DFT results

LDA predicts that Ta$_2$Nb$_2$C$_5$ (Cm, #8) (remark: doubtful: it includes the strain energy of another functional's geometry) has a Ta$_4$C$_5$–Nb$_4$C$_5$ mixing energy (I4/m endmembers as reference) of 0.802 meV atom⁻¹.